According to r2SCAN's bands fitted to HSE06's (with spin-orbit coupling), monoclinic GaCuTeS [Cc] has a band gap of the bands used, in HSE06 with spin-orbit coupling of 1.62 eV.